Calculated properties

Formula & Space group & Case & Theory & Remark & Result \\
\hline
amorphous In-Ga oxide (In:Ga = 1:2) & - & Ga atom (bonded to 4 O; 2.90 Å from the defect) at an O vacancy holding two H (charge 0; as two H on metals; the missing O was bonded to 3 Ga; nearest metals Ga at 1.9 Å, Ga at 2.3 Å, Ga at 2.4 Å, Ga at 2.9 Å and Ga at 3.0 Å) & r²SCAN & not checked against measurements; a learned potential made the glass; with the core hole its sign may differ & initial-state Ga 1s core-level binding energy shift relative to the Ga average in the defect-free film -0.15 eV; initial-state contribution to the Ga 1s binding energy shift, referenced to the same atom with no defect present -0.07 eV \\
ferroelectric orthorhombic hafnium oxide & - & defect pair of Ta substituting for Hf and Y substituting for Hf, charge +1, spin 1/2, about C1 symmetry, nucleus: Hf with 7 O at 2.08 to 2.25 Å, 2.11 Å from the atom with the most spin & HSE06 & the electron may be partly the host's own; the isotropic part lacks core polarization & isotropic hyperfine coupling constant of ¹⁷⁷Hf -19.1 MHz; ¹⁷⁷Hf anisotropic hyperfine parameter b (A∥ = a + 2b) -0.64 MHz \\
bare Ta(110) & - & ordered monolayer of the phosphonic acid C2H7O3P (R-PO(OH)2 → RPO3H* + ½ H2, R = ethyl), 3.72 molecules per nm², 2 per cell & rev-vdW-DF2 & not checked against measurements & grafting energy per molecule from the vapour onto the ungrafted surface (favourable when negative) -3.12 eV; ΔE$_{rxn}$ per unit area (vs uncoated surface + gas, negative if exothermic) -11.6 eV/nm²; substrate workfunction (WF) before SAM deposition 5.00 eV \\
GaAs (110) surface, otherwise clean & - & reaction PHC(CH3)3* → PH* + H* + CH2C(CH3)2(g) (β-hydride elimination; the group's β H atom goes to a surface As atom that is three or more bonds from its site) at two bonded surface atoms (Ga-PHC(CH3)3 and As-H), slab model with a 1.35 nm² lateral cell & transition-state theory on RPBE//r²SCAN+rVV10 & not checked against measurements; a higher saddle may lie on the way; this method's largest rise lies between other states & log₁₀ of the first-order rate constant for barrier crossing at 400 °C, in s⁻¹ -2.8; log₁₀ of the first-order rate constant for barrier crossing at 550 °C, in s⁻¹ 0.2; log₁₀ of the first-order rate constant for barrier crossing at 700 °C, in s⁻¹ 2.3 \\
β-Si3N4(0001) with 6.0 NH2 and 6.0 NH per nm² & - & band of the rock of CH3 bonded to N (the lower in wavenumber of 2 such; 2 modes per cell) at the reacting site before the step N-Hf(NH2)(NEtMe)2* + NH3 → N-Hf(NH2)2(NEtMe)* + HNEtMe (earlier: Hf(NEtMe)4 binds at N-H and loses NEtMe as HNEtMe, then NH3 replaces the grafted group's NEtMe with NH2, releasing HNEtMe), 1.5 nm² cell & rev-vdW-DF2 & not checked against measurements & infrared band strength per cell for out-of-plane polarisation 1.0 km/mol \\
a-InGaZnO$_{4}$ & - & reaction Ga-O + NH3 → Ga-NH2 + H-O of one molecule with one Ga-O bond, attack on the Ga of one GaO5 unit, at a 1.85 Å bond selected for a low-lying product, leaving O shared by 1 Ga and 2 In at 97° and 150° to that bond & r²SCAN+rVV10 & a learned potential made the glass; other bonds change too; includes a lasting rearrangement of the glass & ZPVE contribution to the reactant-complex energy (w.r.t. the infinitely separated molecule and glass) 0.13 eV \\
cubic ZnS (F-43m) with I on 1.56% of the S sites (4.0×10²⁰ cm⁻³) & - & periodic array of neutral dopants, at the undoped r2SCAN lattice, no spin-orbit coupling & LAK on r²SCAN geometries & not checked against measurements & E$_{F}$ − E$_{CBM}$ 0.669 eV \\
fluorinated β-Ga$_{2}$O$_{3}$(010) with 11.6 F/nm² & - & ligand transfer F* + SiF3Cl → Cl* + SiF4, which hands Cl to a top Ga atom (originally bonded to 3 F and 2 O), periodic surface cell, 1.37 nm² in area & r²SCAN+rVV10 & not checked against measurements; the surface is metastable, as it has a lower form & E$_{ads}$ of the reactant prior to reaction (more negative = stronger binding) -0.94 eV; ΔE from separated reactants to adsorbed products, prior to desorption -0.68 eV \\
amorphous indium-gallium oxide (2:1 In:Ga) & - & O atom (bonded to 1 In and 2 Ga; 2.75 Å from the defect) at an O vacancy (charge 0; the missing O was bonded to 1 In and 2 Ga; nearest metals In at 1.5 Å, Ga at 1.9 Å, In at 3.2 Å, Ga at 3.2 Å and Ga at 3.4 Å) & LAK on r²SCAN geometries & such values missed their lab check; a learned potential made the glass; includes a lasting rearrangement of the glass; the sign means little, as η is near 1 & ¹⁷O quadrupole coupling C_Q (eQV_zz/h) -4.24 MHz \\
dizirconium silicide & I4/mcm, tetragonal & Si randomly substituted for Zr, concentration 9% on the zirconium sublattice, 6.2 per 100 sites overall & PBEsol & - & rms displacement u$_{rms}$ of atoms from their lattice sites 0.11 Å; ε₁,max over all cells, relative to the perfect crystal at equal volume, ±2 points 1.2 % \\
MgO & Fm-3m & Au on Mg's site, net spin 1 μB at charge +2 and 2 μB at charge +1 & HSE06 & the spin is unsure & (+2/+1) level relative to the valence band maximum 1.37 eV; (+2/+1) level's depth below the conduction band minimum 5.17 eV \\
α-cristobalite SiO$_{2}$(101) slab with 4.9 single Si–OH groups per square nanometer of surface & - & reaction Sn-O-H* + ZnEt2 → Sn-O-ZnEt* + C2H6 (next cycle's ligand exchange; following O-H* + SnCl4 → O-SnCl3* + HCl and then O-SnCl3* + H2O → O-SnCl2(OH)* + HCl and then O-SnCl2(OH)* + H2O → O-SnCl(OH)2* + HCl and then O-SnCl(OH)2* + H2O → O-Sn(OH)3* + HCl; the grafted Sn is bonded to one O and one OH of the surface), simulation box cross-sectional area: 1.63 nm2 & transition-state theory on r²SCAN+rVV10 & this method missed its lab check on barriers; the starting surface has a lower form & log10(k/s⁻¹) from the adsorbed state at 300 °C 7.9; log10(k/s⁻¹) from the adsorbed state at 400 °C 8.6 \\
Pd at the Σ7 (321)[$\bar{1}$11] symmetric tilt grain boundary in bcc Mo & - & solute concentration at the boundary of 1 atom/0.93 nm² & PBEsol & only its sign in r2SCAN was checked against measurements & solute-induced change in the work of separation per solute atom in the Rice-Wang model, lowest-energy site on either fracture surface (negative = embrittling) -0.55 eV \\
C on Si's site near the interface of SiO2 on 4H-SiC(11-20) & - & 2.0 Å into the amorphous SiO2 from interface 2, at a site bonded to 1 C + 3 O & HSE06 & one site in one model; includes a wider rearrangement of the stack; not converged with the cell's size; its depth differs with its charge; this method missed its lab check & effective correlation energy U_eff at charge state 0 2.12 eV; effective correlation energy U_eff at charge state -1 -0.12 eV \\
F-decorated V_S near the interface between amorphous HfO$_{2}$ and monolayer WS$_{2}$ & - & at a depth of 1.5 Å in single-layer WS$_{2}$ from interface 1 & r²SCAN+rVV10 & one site in one model; includes a wider rearrangement of the stack; its depth differs with its charge; not checked against measurements & F binding energy at fixed charge state q = -2 (free-atom reference, positive = bound) 4.44 eV; passivation energy relative to a free F atom (positive for binding), E$_{F}$ at the conduction-band edge of monolayer WS$_{2}$ 4.23 eV \\
reaction NiCl* → Ni* + Cl* on Ni-terminated δ-Ni2Si(100) (axes b < a < c) precovered with 15.3 Si per nm² & - & slab area 1.05 × 10⁻¹⁴ cm² per cell & harmonic transition-state theory on optB88-vdW//rev-vdW-DF2 & the same calculation in rev-vdW-DF2 missed its lab check on clean surfaces' barriers; a bond is so stretched that an adsorbate may be little more than its pieces; the barrier may be far too high, as the path may not begin at the reactant's lowest pose & log10 of the forward rate constant in s⁻¹ at 200 °C 7.4; log10 of the forward rate constant in s⁻¹ at 300 °C 8.3; log10 of the forward rate constant in s⁻¹ at 400 °C 8.9 \\
osmium & P6$_{3}$/mmc, hexagonal & self-supporting film (orientation (0001), thickness 1.08 nm), 5 layers of atoms, upper face decorated with ordered fluorine adatoms at an areal density of 7.7 nm⁻² & PBEsol on rescaled r²SCAN geometries & this method missed its lab check on elements' work functions & mean work function φ (upper and lower surfaces) 6.13 eV \\
the reaction CH3CCHC(CH3)O* → CH3C(O)CHCCH2* + H* on Al/Cu-terminated η2-CuAl(001) (axes b < c < a) & - & - & optB88-vdW//rev-vdW-DF2 & not checked against measurements & energy change of the surface reaction, each species adsorbed on its own -0.01 eV \\
diamond cubic silicon & - & defect pair of As at a substitutional site and Se at a substitutional site, charge 0, spin 1/2, about C3v symmetry, nucleus: Si with 3 Si at 2.33 to 2.34 Å and 1 Se at 2.41 Å, with the most spin, mean of 3 alike & r²SCAN on HSE06 geometries & probably depends on the cell's size & Voronoi atomic spin population ρ 0.108 electrons \\
ferroelectric Pca2_1 Hf$_{0.5}$Zr$_{0.5}$O$_{2}$(001) film sandwiched between Ti-terminated TiN(111) electrodes under short-circuit conditions & - & 8 cation planes thick, ordered alloy, rock-salt TiN strained to fit the film, abrupt single-domain model, polarization counted from cubic fluorite, with 1/2 O added and 1/2 H added for each outermost cation at its top interface, polarized away from the top interface, planes counted from the interface that the polarization points away from & r²SCAN+rVV10 & not checked against measurements; the film became distorted at an interface & layer-resolved out-of-plane cation–anion polar shift (cation layer 7) 0.18 Å \\
gas-phase reaction GaMe2(CF3) → GaMe2 + CF3 & - & - & a collision-limit estimate on ωB97M-V//PBE0-D3(BJ) & not checked against measurements & log10 of the upper limit to the high-pressure-limit rate constant (s⁻¹) at 200 °C -17.4; log10 of the upper limit to the high-pressure-limit rate constant (s⁻¹) at 300 °C -11.1; log10 of the upper limit to the high-pressure-limit rate constant (s⁻¹) at 400 °C -6.7 \\
hydroxylated hexagonal La2O3(0001), with 10.0 OH per nm² & - & surface O atom (bonded to H and 2 La, and to Al of the adsorbate; 0.2 Å above the adsorbate-free surface's top heavy atom) beside the adsorbed product of the step O-AlMeCl* + H2O → O-AlCl(OH)* + CH4 (earlier: AlMe2Cl monomer binds at O-H and loses Me as CH4), coverage 0.83 per nm² & r²SCAN ΔSCF on r²SCAN+rVV10 geometries & its lab check passed, but had no case like this; one of several forms of this termination; the surface is metastable, as it has a lower form; the substrate's O line converged slowly; the product may have lower forms & O 1s XPS shift due to initial-state effects, measured from the substrate's own peak 1.92 eV \\
interstitial hydrogen in amorphous SnO$_{2}$ & - & 156-atom supercell, sample 4, E$_{F}$ at the CBM, referenced to ½H$_{2}$ & r²SCAN & a learned potential made the glass; not checked against measurements; includes a lasting rearrangement of the glass & formation energy of a hydroxyl with two nearby trapped electrons at the most stable site in charge state -1 -0.62 eV \\
Ru(10$\bar{1}$0) with a terrace Cl coverage of 1.1 nm⁻² & - & etch step *RuCl3 + *Cl → RuCl4(g) (the Ru is an adatom, and takes Cl from the terrace), periodic surface cell, 0.92 nm² in area & RPBE//r²SCAN+rVV10 & not checked against measurements; a structure isn't fully relaxed; its electronic state is in doubt; r2SCAN+rVV10's magnetism here may be an artefact; the open-shell product is less sure & reaction energy to the separated products 6.01 eV; E$_{des}$ of the gaseous product 5.45 eV \\
amorphous gallium-zinc oxide (2:1 Ga:Zn) & - & O atom (of a hydroxyl; neighbours Ga at 1.88 Å (which has 5 O), Zn at 1.90 Å (4 O); H at 0.989 Å; 0.99 Å from the defect) at interstitial H (charge +1; as a hydroxyl; nearest metals Ga at 2.4 Å, Zn at 2.5 Å, Zn at 2.6 Å, Ga at 2.7 Å and Ga at 3.0 Å), convolved with a 1 eV broadening function, energies calibrated on the observed peak of ZnO & LAK with a full core hole on r²SCAN geometries & such values missed their lab check; a learned potential made the glass; includes a lasting rearrangement of the glass & X-ray absorption onset E$_{onset}$ at the O K edge (0.25 Mb criterion) 533.35 eV; spectral centroid E$_{c}$ of the oxygen K-edge absorption in the range 528 to 548 eV 540.07 eV; energy of the 1st of 2 peaks in the oxygen K-edge X-ray absorption spectrum 539.4 eV; hν at the 2nd of 2 O K-edge absorption maxima 542.6 eV \\
bare NiSi(010), in the setting Pnma, whose b is the shortest axis & - & surface Ni atom (bonded to 4 Si, and to Sn of the adsorbate; 0.1 Å above the adsorbate-free surface's top heavy atom) beside reacted Sn(NMe2)4 (split into C6H18N3Sn (on Ni and Si) and C2H6N (on Si)), coverage 0.44 per nm² & PBEsol ΔSCF on r²SCAN+rVV10 geometries & its lab check passed, but had no case like this; the thin slab distorts; the surface is metastable, as it has a lower form; other products may be lower & Ni 2p3/2 binding energy shift relative to the substrate peak -0.51 eV \\
clean (10$\bar{1}$0) facet of AlN & - & ordered monolayer of the carboxylic acid C19H38O2 (R-COOH → RCOO* + H*, R = octadecyl, H* on a surface anion), coverage 2.59 molecules nm⁻², 2 per surface cell & rev-vdW-DF2 & - & no. of gauche bonds in tails 1 per cell; average number of bonds to the surface 2 per molecule; bond length ⟨r(O_mol–Al_surf)⟩ 1.88 Å \\
ordered In$_{0.25}$Al$_{0.75}$P & P$\bar{4}$3m, cubic & Fe substituting for Al, ordered alloy & r²SCAN with HSE06 band edges & such peaks were too low in GaN; this method missed its lab check on levels & emission peak energy for radiative hole capture in charge state -1 1.22 eV \\
reaction of TaHCl$_{4}$ with H$_{2}$ to form TaH$_{2}$Cl$_{3}$ and HCl in the gas phase & - & - & CCSD(T)//ωB97X-D3(BJ) & the same calculation in ωB97M-V missed its lab check on activation energies; its basis overbinds saddles with such heavy atoms, so the barrier is probably too low & ΔH‡ (298 K, singlet path, vs. separated reactants) 133.9 kJ/mol \\
rhombohedral YOF & R-3m & interstitial Au & HSE06 & a lower state may be missing; a charge may not be stable; the carriers may be the host's own; a further charge may be stable; this method missed its lab check & max. stable charge state q 4 e \\
Al(CH$_{3}$)$_{3}$/IrAl(110) adsorption system (Al/Ir-terminated, 7.8 CH$_{3}$/nm² preadsorbed) & - & slab area 1.02 × 10⁻¹⁴ cm² per cell & r²SCAN+rVV10//rev-vdW-DF2 & a rough estimate, and no saddle; the path's top lies elsewhere & energy cost of forcing the molecule through the layer, with respect to the gas 1.42 eV \\
zircon-type ZrSiO$_{4}$ & - & C substituting for Zr & DD-RSH-CAM & - & ZPL for capture of a valence-band hole (initial charge state -1) 5.05 eV; Franck–Condon shift for hole capture at charge -1 2.74 eV; mean phonon energy ħω for hole capture at q = -1 104 meV; lower bound on the Huang–Rhys factor S for hole capture in charge state -1 26.2; classical activation energy for non-radiative capture of a hole by the defect with charge -1 0.48 eV; emission peak energy for radiative hole capture in charge state -1 2.30 eV \\